Simulation summary

With r2SCAN, static, by perturbation theory, we obtain for Rb2GeF6 in P63mc a powder d_eff in the static limit of 0.06 pm/V and a static SHG coefficient d for parallel polarizations in the optimal direction of 0.07 pm/V.
Calculations on PdBaAs in P-6m2 with r2SCAN yield a r2SCAN plasma frequency of 4.30 eV, a r2SCAN resistivity of a square wire of width 8 nm at room temperature of 32.3 μΩ-cm, an electrical resistivity due to phonon scattering at 77 K, calculated with Ziman's formula and the r2SCAN functional of 6.40 μΩ-cm, a phonon-limited (1/ρ)(dρ/dT) at room temperature from r2SCAN of 0.35 % per K, an electron transport lifetime τtr at room temperature (Drude model, r2SCAN) of 8.4 fs and a ratio of the largest to the smallest principal resistivity calculated with r2SCAN of 19.00.